DFT results

Task: estimate the DFT-r2SCAN result for CaCSbF (space group C2/m, no. 12).
Answer: average volume per atom 21.1 Å3/atom

Task: estimate the DFT-r2SCAN result for Ta3N2 (space group P321, no. 150).
Answer: average volume per atom 12.3 Å3/atom

Task: estimate the DFT-r2SCAN result for Mn4Hg (space group I4/m, no. 87).
Answer: incompressibility 80 GPa

Task: estimate the r2SCAN+rVV10 result for Mo3Bi (space group P2/m, no. 10).
Answer: density ρ 10.37 g/cm3, decomposition energy ΔE_d (compound minus competing phases) 40 meV/atom, cohesive energy 5.10 eV per atom and total DOS at the Fermi energy 0.52 per eV per atom

Q: What does DFT-r2SCAN give for Cs3MgInSn3 (space group Pmn21, no. 31)?
A: The density ρ is 4.01 g/cm3, the decomposition energy ΔE_d (compound minus competing phases) is 37 meV/atom and the cohesive energy is 2.31 eV per atom.

Task: estimate the DFT-HSE06 result for HfGeTe3 (space group Pnma, no. 62).
Answer: calculated VBM–CBM gap 0.55 eV

Task: estimate the r2SCAN+U+rVV10 result for CrSn2O6 (space group Pbcn) (remark: the magnetic order is undecided).
Answer: magnetic moment per atom 0.22 Bohr magnetons per atom

Q: What does DFT-r2SCAN give for the (102) surface of AuI (space group P42/ncm, no. 138)?
A: The γ_surf is 0.11 J/m2.

Q: What does DFT-HSE06 give for CrSeBr (space group Pmmn, no. 59)?
A: The calculated VBM–CBM gap is 1.06 eV.

Task: estimate the DFT-r2SCAN result for BaGe2NbN5 (space group P21, no. 4).
Answer: average volume per atom 15.7 Å3/atom

Task: estimate the DFT-r2SCAN result for Co5AlSi2 (space group Pbam, no. 55).
Answer: rigidity modulus 107 GPa and Young's modulus 275 GPa

Task: estimate the DFT-r2SCAN result for Zn2InNbN4 (space group Pc, no. 7).
Answer: ΔH_f -0.49 eV per atom